DFT results

According to Meep, on r2SCAN+rVV10, As5Se8 (F-43m) has a wire-grid polarisation extinction ratio for 193 nm light of 10.6 dB and a wire-grid polarizer transmittance at 193 nm of 27 %.
At the r2SCAN, quasi-harmonic to first order level, Fe7Co (Im-3m) shows a mean linear thermal expansion coefficient at 300 K from r2SCAN of 11.34 ×10⁻⁶ K⁻¹, an average linear thermal expansion coefficient from 300 to 1000 K calculated with r2SCAN of 12.4 ×10⁻⁶ K⁻¹, an average Grüneisen parameter at 300 K (r2SCAN) of 1.91 and a r2SCAN thermal pressure coefficient at 300 K of 6.28 MPa/K.